Task: estimate the LDA result for a (100)-oriented surface of InSc2Y2N5 in C2/m (film thickness 14.3 Å) (remark: doubtful: it includes the strain energy of another functional's geometry).
Answer: surface formation energy 3.22 J/m²

Task: estimate the HSE03 result for HfZrTi2O8 in Imm2.
Answer: computed min. direct gap 3.797 eV

Q: What does MACE-MPA-0 (machine-learned potential) give for a sheet of LiSbO2 in P4mm (1 layer) (remark: doubtful: it includes the strain energy of another functional's geometry)?
A: The formation energy is -1.66 eV/atom.

Task: estimate the GGA-PBEsol result for a (100)-oriented surface of PdIrSi2 in Pmn21 (film thickness 3.5 Å).
Answer: surface formation energy 1.67 J/m²

Q: What does HSE give for La_i^{×} in La2O3 in P-3m1 (30-atom supercell at -1% (0001) epitaxial strain) (remark: doubtful)?
A: The net spin magnetic moment per cell is 0.500 μ_B and the maximum local spin moment is 0.070 μ_B.

Task: estimate the GGA-PBE result for a (100)-oriented surface of TaTiGe2Si2 in C2 (film thickness 6.4 Å).
Answer: average DOS within approximately ±0.2 eV of the Fermi level 0.532 states/eV per atom

Task: estimate the GFN1-xTB (tight binding) result for GeSi5 in P-3m1.
Answer: computed width of the largest electronic gap close to E_F 0.484 eV and computed electronic gap between occupied and empty levels 0.484 eV

Q: What does PET-MAD-S 1.6 (machine-learned potential) give for Vac_Si^{×} (next to 2 Ge and 2 Si) in Ge3Si5 in Amm2 (Ge-rich environment, 32 atoms per supercell)?
A: The formation enthalpy is 3.46 eV.

Q: What does PET-OMat-S (machine-learned potential) give for Ti8CN3 in Cmmm?
A: The formation energy is -1.20 eV/atom.

Task: estimate the r2SCAN+D3(BJ) result for a 2D sheet of Mo2SSe2Te in P21/m (thickness 1 layer) (remark: doubtful).
Answer: electron affinity (EA) 3.82 eV

Task: estimate the GGA-PBEsol result for SrCsBrCl2 in P4mm (remark: doubtful: the cell and its end members may not have kept one structure).
Answer: mixing enthalpy with respect to Cm CsSrCl3 and Cm CsSrBr3 -4.758 meV atom⁻¹

Task: estimate the GGA-PBEsol result for a (110)-oriented surface of CuAuTi2 in P4mm (film thickness 9.0 Å).
Answer: average nearest-neighbor distance 2.590 angstrom, separation of the film's two opposite outermost atomic planes 6.787 angstrom and minimum interatomic distance 2.494 angstrom